Simulation summary

Compound, Space group, Method, Remark, Result
TaCoNi, Cmcm, EAM (force field), doubtful: it relaxed to a cell whose proportions differ from the given one's by over 8%, "modulus of rigidity (Hill average) 48.52 GPa; isotropic Young's modulus in the Voigt–Reuss–Hill (VRH) scheme 133.3 GPa; Poisson's ratio (Hill) 0.374; speed of sound (longitudinal, polycrystalline) 4.362 km s⁻¹; aggregate shear-wave velocity V_S 1.957 km s⁻¹; Debye temperature from elastic constants 279.2 K"
PbGa₂, "I4/mmm, #139", PET-OMat-S (machine-learned potential), -, modulus of rigidity (Hill average) 9.75 GPa; isotropic Young's modulus in the Voigt–Reuss–Hill (VRH) scheme 26.78 GPa; elastic stiffness coefficient c11 48.18 GPa; elastic stiffness coefficient c12 32.70 GPa; elastic stiffness coefficient c13 27.85 GPa; elastic stiffness coefficient c33 43.59 GPa
In₃SnBi, "P2₁/m, #11", MACE-MPA-0 (machine-learned potential), doubtful: it relaxed to a cell whose proportions differ from the given one's by over 8%, "modulus of rigidity (Hill average) 6.16 GPa; isotropic Young's modulus in the Voigt–Reuss–Hill (VRH) scheme 17.47 GPa; Poisson's ratio (Hill) 0.417; speed of sound (longitudinal, polycrystalline) 2.362 km s⁻¹; aggregate shear-wave velocity V_S 0.891 km s⁻¹; Debye temperature from elastic constants 98.27 K"
LaY₂Co₄In₂, "C2/m, #12", SevenNet-l3i5 (machine-learned potential), -, "modulus of rigidity (Hill average) 23.61 GPa; isotropic Young's modulus in the Voigt–Reuss–Hill (VRH) scheme 64.43 GPa; Poisson's ratio (Hill) 0.364; speed of sound (longitudinal, polycrystalline) 3.950 km s⁻¹; aggregate shear-wave velocity V_S 1.824 km s⁻¹; Debye temperature from elastic constants 224.1 K"
ZnTlGaSe₂Te₂, "C2, #5", PBEsol, -, "modulus of rigidity (Hill average) 17.45 GPa; isotropic Young's modulus in the Voigt–Reuss–Hill (VRH) scheme 44.37 GPa; Poisson's ratio (Hill) 0.271; speed of sound (longitudinal, polycrystalline) 2.999 km s⁻¹; aggregate shear-wave velocity V_S 1.680 km s⁻¹"
Ag₆SbPS₆, "R3, #146", PET-OMAD-S (machine-learned potential), -, modulus of rigidity (Hill average) 5.48 GPa; isotropic Young's modulus in the Voigt–Reuss–Hill (VRH) scheme 15.52 GPa; elastic stiffness coefficient c11 46.60 GPa; elastic stiffness coefficient c12 15.82 GPa; elastic stiffness coefficient c13 32.66 GPa; elastic stiffness coefficient c33 35.24 GPa
AgMg₅, "I4/mcm, #140", PET-MAD-S 1.6 (machine-learned potential), -, modulus of rigidity (Hill average) 8.90 GPa; isotropic Young's modulus in the Voigt–Reuss–Hill (VRH) scheme 24.87 GPa; elastic stiffness coefficient c11 47.53 GPa; elastic stiffness coefficient c12 45.81 GPa; elastic stiffness coefficient c13 26.13 GPa; elastic stiffness coefficient c33 73.11 GPa
Be₂Hg₂ZnTe₅, "I-4m2, #119", MACE-MPA-0 (machine-learned potential), -, modulus of rigidity (Hill average) 19.20 GPa; isotropic Young's modulus in the Voigt–Reuss–Hill (VRH) scheme 50.68 GPa; elastic stiffness coefficient c11 78.55 GPa; elastic stiffness coefficient c12 21.10 GPa; elastic stiffness coefficient c13 38.68 GPa; elastic stiffness coefficient c33 67.59 GPa
InZrN₂, "P4/mmm, #123", PET-OMat-S (machine-learned potential), -, modulus of rigidity (Hill average) 65.06 GPa; isotropic Young's modulus in the Voigt–Reuss–Hill (VRH) scheme 174.2 GPa; elastic stiffness coefficient c11 298.7 GPa; elastic stiffness coefficient c12 134.9 GPa; elastic stiffness coefficient c13 121.9 GPa; elastic stiffness coefficient c33 267.0 GPa
LuTaO₄, "Cmc2₁, #36", PBEsol, -, "modulus of rigidity (Hill average) 66.01 GPa; isotropic Young's modulus in the Voigt–Reuss–Hill (VRH) scheme 164.2 GPa; Poisson's ratio (Hill) 0.244; speed of sound (longitudinal, polycrystalline) 4.671 km s⁻¹; aggregate shear-wave velocity V_S 2.718 km s⁻¹"
Cu₂MgGeS₂Se₂, "C2, #5", MACE-MPA-0 (machine-learned potential), -, "modulus of rigidity (Hill average) 21.65 GPa; isotropic Young's modulus in the Voigt–Reuss–Hill (VRH) scheme 58.15 GPa; Poisson's ratio (Hill) 0.343; speed of sound (longitudinal, polycrystalline) 4.585 km s⁻¹; aggregate shear-wave velocity V_S 2.243 km s⁻¹; Debye temperature from elastic constants 269.7 K"
NiAgAl3, Cm, PET-OMat-S (machine-learned potential), -, "modulus of rigidity (Hill average) 34.57 GPa; isotropic Young's modulus in the Voigt–Reuss–Hill (VRH) scheme 92.78 GPa; Poisson's ratio (Hill) 0.342; speed of sound (longitudinal, polycrystalline) 5.178 km s⁻¹; aggregate shear-wave velocity V_S 2.538 km s⁻¹; Debye temperature from elastic constants 341.7 K"